{"compound": "SiC (silicon carbide)", "space_group": "P63mc", "system": "substitutional Al on the C site at the (6,2) double Shockley stacking fault on the (0001) plane, 4H polytype, Zhdanov stacking sequence running towards the silicon face, in the -1 charge state", "method": "r²SCAN (VASP)", "Bader charge of Al at the site nearest the fault plane [e]": 1.9, "minimum Al–Si separation for the site nearest the fault plane [Å]": 2.178, "off-center displacement of Al at the site closest to the fault plane [Å]": 0.01, "QTAIM charge of Al at a site remote from the fault [e]": 1.9, "shortest nearest-neighbour distance d(Al–Si) at a site remote from the fault [Å]": 2.175, "off-site shift Δr(Al) at a site remote from the fault [Å]": 0.01}
{"compound": "the gas-phase dissociation FeI2⁺ → FeI + I⁺", "method": "ωB97M-V//ωB97X-D3(BJ)", "remark": "not checked against measurements; includes a large, rough spin-orbit shift; unsure, as CCSD(T) disagrees; a ground state's spin is unsure", "dissociation energy at 0 K [eV]": 4.20}
{"compound": "a-HfO2 (6.7 OH/nm²)", "system": "reaction [C2H5O]* + Ru(tmm)(CO)3 → [C2H5O]Ru(tmm)(CO)2* + CO (Ru(tmm)(CO)3 = tricarbonyl(trimethylenemethane)ruthenium) at a full inhibitor layer of ethanol (bound by EtOH + OH* → C2H5O* + H2O; 5.9 per nm²), less one molecule per cell,, A = 1.19 nm², P = 10 Pa", "method": "transition-state theory on ωB97M-V//r²SCAN+rVV10", "remark": "not checked against measurements; a higher saddle may lie on the way; from a constrained structure, not a true saddle; one patch of a glass that a learned potential made; the constraint may raise the top; with estimated vibrations", "log10 of the rate constant from the adsorbed state in s⁻¹ at 250 °C": -17.3}
{"compound": "sapphire (alumina)", "system": "silver interstitial", "method": "r²SCAN with HSE06 band edges", "remark": "a lower state may be missing", "lower end of the stable charge-state range [e]": -1}
{"compound": "gaseous YCl(OMe)", "system": "name: chloro(methoxo)yttrium", "method": "ωB97M-V//ωB97X-D3(BJ)", "remark": "not checked against measurements", "adiabatic IP [eV]": 5.93}
{"compound": "Ti-doped Pbcn Hf0.5Zr0.5O2 (6.25 cat.% Ti)", "system": "-1% biaxial strain relative to the polar phase's (001) plane, lowest-energy orientation for this phase, one Hf15Zr15Ti2O64 SQS cell", "method": "r²SCAN+rVV10", "effective coordination number of Ti": 5.6, "mean bond distance of Ti to its bonded neighbours [Å]": 1.970, "effective coordination number of Hf": 5.8, "mean bond distance of Hf to its bonded neighbours [Å]": 2.082, "effective coordination number of Zr": 5.8, "mean bond distance of Zr to its bonded neighbours [Å]": 2.099}
{"compound": "H2(a) → 2 H(a), IrAl(110), Al/Ir termination", "method": "r²SCAN+rVV10//rev-vdW-DF2", "remark": "the same calculation in rev-vdW-DF2 missed its lab check; it probably has a faster way to split; the saddle is mainly another motion than the bond's breaking", "energy barrier for the surface reaction from the adsorbed initial state [eV]": 0.03, "transition-state energy relative to the gas-phase reactant [eV]": -0.01}
{"compound": "Ru(0001) slab with an ordered (2×2) overlayer of O adatoms in threefold hcp positions (¼ monolayer)", "system": "N atom (bonded to 2 C and Si, and to Ru of the surface) of intact adsorbed SiH3(NMe2), at a coverage of 0.99/nm²", "method": "PBEsol ΔSCF on r²SCAN+rVV10 geometries", "remark": "not checked against measurements; at best metastable, as a reacted form is lower", "core-level N 1s binding-energy shift (relative to N bonded to 2 C and Si in gaseous SiH3(NMe2), after adding the adsorbate-free surface's work function) [eV]": -0.01}